Simulation summary

## BaP (space group #189)
r2SCAN+rVV10 results
P–P nearest-neighbor distance: 2.23 Å
shortest Ba–P bond length: 3.19 Å

## SrTe2 (space group I4/mcm)
r2SCAN+rVV10 results
Te–Te nearest-neighbor distance: 2.79 Å
shortest Sr–Te bond length: 3.43 Å

## Al(OH)<sub>2</sub>I·2H<sub>2</sub>O (space group #15)
r2SCAN+rVV10 results
shortest O–H bond length: 0.96 Å
shortest Al–O bond length: 1.85 Å
shortest H–I bond length: 2.49 Å

## Bi<sub>3</sub>TiSbO<sub>9</sub> (space group #4)
r2SCAN meta-GGA results
shortest Ti–O bond length: 1.74 Å
shortest Sb–O bond length: 1.92 Å
shortest Bi–O bond length: 2.19 Å